| Formula | Symmetry | Case | Theory | Remark | Result |
|---|---|---|---|---|---|
| HfO2 | Pca21 | N on O's site next to Ta on Hf's site, in its lowest form at each charge | r²SCAN | not checked against measurements | transition level above valence band (0/-1) 4.32 eV; pressure coefficient of the transition level's height above the valence band (0/-1) 20 meV/GPa; pressure coefficient of the transition level's depth below the conduction band (0/-1) -9 meV/GPa |
| α-cristobalite SiO2(101) with 4.9 single silanols per nm² | - | reaction Ge-O-H* + SiCl4 → Ge-O-SiCl3* + HCl (next cycle's ligand exchange; following O-H* + GeCl4 → O-GeCl3* + HCl and then O-GeCl3* + H2O → O-GeCl2(OH)* + HCl and then O-GeCl2(OH)* + H2O → O-GeCl(OH)2* + HCl and then O-GeCl(OH)2* + H2O → O-Ge(OH)3* + HCl; the grafted Ge is bonded to one O of the surface), 1.63 nm² cell | transition-state theory on HSE06-D3(BJ)//r2SCAN+rVV10 with a ωB97M-V cluster correction | r2SCAN+rVV10 missed its lab check on barriers; a lower path may exist | log10 of the rate of crossing the barrier in s⁻¹ (from the gas at 1 Torr, per free site, 100 °C) -3.8; log10 of the rate of crossing the barrier in s⁻¹ (from the gas at 1 Torr, per free site, 200 °C) -2.8; log10 of the rate of crossing the barrier in s⁻¹ (from the gas at 1 Torr, per free site, 300 °C) -2.1; log10 of the rate of crossing the barrier in s⁻¹ (from the gas at 1 Torr, per free site, 400 °C) -1.5; log10 of the rate constant of crossing the barrier in s⁻¹ (from the adsorbed state, 100 °C) 1.4; log10 of the rate constant of crossing the barrier in s⁻¹ (from the adsorbed state, 200 °C) 3.6 |